At the DFT-PBEsol level, Cd2MgS2Te in P3m1 shows a formation energy of -0.73 eV per atom.
According to DFT-PBEsol, InLu₃C₂F₄ in Cm, No. 8 has a ΘD (elastic) of 351.7 K.
At the mBEEF level, Ru3Co2Al5 in P4/mmm (remark: doubtful: the k-mesh, or the interpolation on it, may be too coarse) shows a DOS within ~0.2 eV of EF of 0.537 states/eV per atom.
According to mBEEF, Fe2Co in P-3m1 has a DOS within ~0.2 eV of EF of 0.344 states/eV per atom, a spin polarisation of the electronic states near the Fermi level of -22.69 % and a largest single-site spin moment (m_max) of 2.853 μ_B.
At the r²SCAN+rVV10 level, Ti2Ru in I4/mmm shows a mean atomic volume of 15.1 Å³/atom.
According to LDA+SOC, SnZrSe₃Te in P3m1, No. 156 (remark: doubtful: it includes the strain energy of another functional's geometry) has a formation energy of -0.73 eV per atom.
At the hybrid DFT (HSE06) level, the Au-Cu-Ag compound AuCu₄Ag in F4̄3m, No. 216 shows a formation energy of 0.02 eV per atom.
According to r²SCAN+D3(BJ), Al₃Ti₆CN₂ in Cm, No. 8 has a formation energy of -1.15 eV per atom.